Computed values

crystal  symmetry  case  theory  remark  theoretical VBM–CBM gap [eV]
RuP  Pnma  (100) surface, 5.5 Å film  PBE  -  0.00
tetragonal In5P4Sb (100) surface  I-4m2  6.4 Å film  optB88-vdW  doubtful: so small a gap may close between the k-points  0.06